Calculated properties

r²SCAN + T-matrix and Boltzmann transport predicts that Fe_C in 3C-SiC (charge state +1, 1 unpaired electron, off-center Fe, resembling a vacancy-interstitial pair, phonon-carrier scattering neglected, defect concentration 1×10²⁰ cm⁻³) (remark: this method missed its lab check on dopants that give free carriers; leaves out scattering by the defect's spin or reorientation) has a mean phonon-defect scattering rate τ⁻¹ at 2 THz from the mass perturbation V_M alone of 0.18 ns⁻¹, a mean phonon-defect scattering rate τ⁻¹ at 3 THz from the mass perturbation V_M alone of 1.1 ns⁻¹, a mean phonon-defect scattering rate τ⁻¹ at 4 THz from the mass perturbation V_M alone of 4.6 ns⁻¹, a mean phonon-defect scattering rate τ⁻¹ at 6 THz from the mass perturbation V_M alone of 60 ns⁻¹, a mean phonon-defect scattering rate τ⁻¹ at 8 THz from the mass perturbation V_M alone of 120 ns⁻¹ and a mean phonon-defect scattering rate τ⁻¹ at 12 THz from the mass perturbation V_M alone of 46 ns⁻¹.